compound; symmetry; system; method; remark; specific surface energy [J m⁻²]; observed
TiSi; Cmmm, #65; (100) surface, 5.5-Å-thick slab; LDA; doubtful: it includes the strain energy of another functional's geometry; 2.02; -
hcp Hf; P63/mmc, #194; (11-20) surface, 4.8-Å-thick slab; r²SCAN; doubtful: it includes the strain energy of another functional's geometry; 2.00; -
theta-Ga2Cu; -; (001) surface, 11.5-Å-thick slab; PBEsol; -; 1.06; -
ε-Ag3Sn; Pmmn; (100) surface, 4.8 Å film; PBE; doubtful: it includes the strain energy of another functional's geometry; 0.51; -
Ni2Co3; C2/m, #12; (001) surface, 7.7-Å-thick slab; PBEsol; -; 3.04; -
B3Sb2As; Imm2, #44; (100) surface, 7.2-Å-thick slab; PET-OMat-S (machine-learned potential); -; 1.25; -
MgSc2GeO6; P21/c; (010) surface, 8.0 Å film; r²SCAN; -; 1.63; -
Al2PtTa; Pmc21, #26; (010) surface, 17.0-Å-thick slab; r²SCAN; doubtful: it includes the strain energy of another functional's geometry; 2.39; -
zinc-blende CdSe; F-43m; (110) surface, 6.5 Å film; PBE+D4; -; 0.46; -
HgZnMgTe3; Imm2, #44; (100) surface, 8.9-Å-thick slab; PBEsol; -; 0.27; -
ScB12; Fm-3m; (001) surface, 3.7 Å film; optB88-vdW; doubtful: it includes the strain energy of another functional's geometry; 3.95; -
ordered NiGe0.5Si0.5; Pmm2, #25; (110) surface, 4.5-Å-thick slab; PBE; doubtful: it includes the strain energy of another functional's geometry; 0.92; -
Hf3Sc; P63/mmc, #194; (0001) surface, 5.0-Å-thick slab; PET-OMAD-S (machine-learned potential); -; 1.42; -
InSb; -; (110) surface, 13.9-Å-thick slab; PET-OMat-S (machine-learned potential); -; 0.35; -
rutile VO2; P42/mnm, #136; (100) surface, 9.1-Å-thick slab; LDA; -; 1.01; -
Cu2O; Pn-3m; (111) surface, 5.0 Å film; rigid-ion Morse (force field); -; 0.72; -
α-Zr; P63/mmc, #194; (11-20) surface, 8.0-Å-thick slab; MACE-MPA-0 (machine-learned potential); -; 1.64; Zr (α (hcp), P63/mmc): mean surface energy 1.9 J/m²
Zr4CN3; C2/m, #12; (010) surface, 6.5-Å-thick slab; PBEsol; -; 3.08; -
Hg3SSeTe; P3m1, #156; (11-20) surface, 4.5-Å-thick slab; PBEsol; doubtful: it includes the strain energy of another functional's geometry; 0.14; -
Cd3SeTe2; I-4m2, #119; (100) surface, 9.0-Å-thick slab; PBE+D3(BJ); doubtful: it includes the strain energy of another functional's geometry; 0.38; -
rutile SnO2; P42/mnm; (001) surface, 4.9 Å film; PET-OMAD-S (machine-learned potential); -; 2.13; -
AlTa; R-3m, #166; (10-10) surface, 5.9-Å-thick slab; PET-OMat-S (machine-learned potential); -; 1.76; -
Al3CuTi; P3m1, #156; (11-20) surface, 8.3-Å-thick slab; PET-OMat-S (machine-learned potential); -; 1.25; -
CuCa2O2Cl2; I4/mmm, #139; (100) surface, 9.6-Å-thick slab; PBEsol; -; 0.88; -
GaAl2As3; I-4m2, #119; (100) surface, 10.0-Å-thick slab; TPSS; doubtful: it includes the strain energy of another functional's geometry; 0.69; -
NbTiGeSi3; C2, #5; (100) surface, 8.4-Å-thick slab; PBEsol; -; 2.05; -
CsCl-type RuSc; -; (110) surface, 9.1-Å-thick slab; PBE; -; 1.86; -
epsilon-Ti2N; P42/mnm, #136; (001) surface, 6.1-Å-thick slab; PBEsol; doubtful: it includes the strain energy of another functional's geometry; 3.06; -
ordered SnS0.5Se0.5; R-3m, #166; (11-20) surface, 10.5-Å-thick slab; r²SCAN; -; 0.39; -
Cd3F2Br4; I4/mmm, #139; (100) surface, 8.1-Å-thick slab; PBE; -; 0.06; -
ReMo4; C2/m, #12; (100) surface, 19.1-Å-thick slab; PBE; doubtful: it includes the strain energy of another functional's geometry; 2.97; -
VTaO5; P21/m, #11; (010) surface, 9.3-Å-thick slab; LDA+U; doubtful: it includes the strain energy of another functional's geometry; 1.03; -